Formula	Symmetry	Case	Method	Volume [Å³ per atom]
SrY₂F₈	C2/m, no. 12	under uniaxial strain of -1.5% in the [001] direction	PBEsol	12.9
Cs₃AuI₂	I4/mmm, no. 139	-	HSE06	57.5
Tl₂SBr₆	Fm-3m, no. 225	-	LAK	31.5
Si4C3Ge	P-43m	at 4 GPa	r2SCAN	12.4